Simulation summary

Hf0.5Zr0.5O2:(Al,H) in the polar Pca2₁ phase, 3.12% cation-site Al and 1.56% anion-site H, zero stress, one Zr16Hf15AlO63H SQS supercell, coherent switching path through the t-phase by r2SCAN+rVV10 -> average volume per cation in the transition-state structure 33.44 Å^3, theoretical electronic band gap (at the transition state) 4.7 eV
reaction MoH2(NH3)Cp2* → MoH(NH3)Cp2* + H* on Mo/N-terminated β-Mo2N(001) by harmonic transition-state theory on r2SCAN+rVV10//rev-vdW-DF2 (remark: the same calculation in rev-vdW-DF2 missed its lab check on barriers; an adsorbate's ring lies on the surface, and has nearly left its metal; the barrier may be far too high, as the path may not begin at the reactant's lowest pose) -> log10 kf(200 °C) in s⁻¹ 4.7, log10 kf(300 °C) in s⁻¹ 6.4, log10 kf(400 °C) in s⁻¹ 7.6, log10 of the backward rate constant in site⁻¹ s⁻¹ at 300 °C and unit coverages 7.3
bare W(110), ordered monolayer of the thiol C6HF5S (R-SH → RS* + ½ H2, R = pentafluorophenyl), 2.83 molecules per nm², 1 per cell by rev-vdW-DF2 (remark: a packing with broken molecules is lower, so the layer may not last) -> mean count of surface attachment bonds 3 per molecule, average adsorbate–substrate bond length d(S–W) 2.50 Å
low quartz (SiO2), complex formed by a Cu interstitial defect and Mg substituting for Si (Cu_i–Mg_Si), charge +2, spin 3/2, about C1 symmetry, nucleus: O with 1 Si at 1.63 Å, 1 Cu at 1.85 Å and 1 Mg at 1.92 Å, 3.13 Å from the atom with the most spin by r2SCAN on HSE06 geometries -> ¹⁷O NQCC 4.05 MHz, integrated spin magnetization in the atom's Voronoi volume 0.123 electrons
amorphous In-Zn oxide (In:Zn = 1:2), O atom (bonded to 1 In and 3 Zn; 3.86 Å from the defect) at interstitial H (charge +1; as a hydroxyl; nearest metals Zn at 2.4 Å, Zn at 2.4 Å, Zn at 2.5 Å, Zn at 2.6 Å and In at 2.6 Å) by LAK on r2SCAN geometries (remark: such values missed their lab check; a learned potential made the glass) -> ¹⁷O quadrupole coupling constant (C_Q) -2.48 MHz
wurtzite GaN (P63mc), complex formed by Zn substituting for Ga and Mg substituting for Ga (Zn_Ga–Mg_Ga), μ_tot(q = 0) = 2 μB, μ_tot(q = -1) = 1 μB by DFT-r2SCAN (remark: depends on the cell's size; such values missed their lab check) -> luminescence band width at 0 K for capture of an electron by the defect with charge 0 0.28 eV
interstitial O near the interface of Al2O3 on GaN(0001), 2.2 Å into the GaN from interface 1, the Ga face, (0001), of GaN against Al2O3, bonded to 4 Ga at charge +2, bonded to 3 Ga at charge -2 by HISS (remark: one site in one model; a metastable level in HSE06; not converged with the cell's size; the same calculation in HSE06 missed its lab check) -> Fermi level position above the GaN VBM where the stable charge state changes between -1 and -2 2.42 eV
[Ba(C3H3O4)(H2O)8]⁺ cation in water, capped square antiprismatic, singlet, ligand bound by 1 carboxyl O, protonated at carboxyl O; ligand, in any protonation state: malonate by B3LYP-D4/C-PCM with no outer waters -> highest harmonic vibrational frequency 3850 cm⁻¹
step in which adsorbed cyclo[CH(SiI)CHCHCHCH] gives up I to the Si-terminated ZrSi2(021) surface (axes c < a < b), leaving cyclo[CH(Si)CHCHCHCH]* by rev-vdW-DF2 -> iodine-silicon distance in the activated complex (bond being broken) 2.93 Å, ν_imag of the transition state (magnitude, slab frozen) 30 cm⁻¹, Bader charge on the adsorbate in the transition state (net) -0.44 e, zero-point energy contribution to the forward activation barrier -0.01 eV
aqueous-phase reaction of OH⁻/N(CH3)4⁺ with the low-k OSG model cluster Si(CH3)2(OH)–OSiH3 that breaks the Si–O bond, 1 M pre-complexed etchant, +3 explicit H2O, associative route by r2SCAN-D4/SMD//B3LYP-D4 (remark: this method missed its lab check; the change with temperature is unreliable) -> base-10 logarithm of the per-bond Eyring rate in s⁻¹ at 80 °C and a pre-associated etchant concentration of 1 mol L⁻¹ 3.1
cubic RuAl (Pm-3m), Y substituting for Ru (Y_Ru) by optB86b-vdW on r2SCAN geometries (remark: not checked against measurements) -> solution energy of Y relative to bulk Y and bulk Ru 1.40 eV
TiN (100) surface, bare before adsorption, with 8.4 × 10¹⁴ S atoms/cm² adsorbed, reaction H2S(g) → S(surface) + H2(g), periodic surface cell, 0.71 nm² in area by rev-vdW-DF2//r2SCAN+rVV10 (remark: not checked against measurements; a rebuilt layer, which a real surface needn't reach; the slab may be too thin) -> average reaction energy from zero to this coverage -0.38 eV